Formula, Space group, System, Functional, Volume [Å³ per atom]
Ra6IrPt2, C2/m, -, DFT-r2SCAN, 48.2
ScHfN2, No. 164, no spin, DFT-r2SCAN, 11.5
Zr2ZnO, No. 194, -, DFT-r2SCAN, 16.0
Hg2WO4, No. 15, -, r2SCANh, 16.3
Hf2RhPt, No. 63, -, DFT-r2SCAN, 18.1
HgBSe, No. 166, -, r2SCAN+rVV10, 19.9
NaTaSiO5, No. 15, -, HSE06+D3, 11.9
double perovskite Eu2HoTaO6, -, -, DFT-r2SCAN, 13.8
LiGe3As3, R3m, -, r2SCAN+rVV10, 20.1
VRuRh5Ir, No. 71, -, DFT-r2SCAN, 13.6
SrCd3O4, No. 167, -, PBE0, 14.0
Ni5Be4Si4, No. 215, -, DFT-r2SCAN, 11.2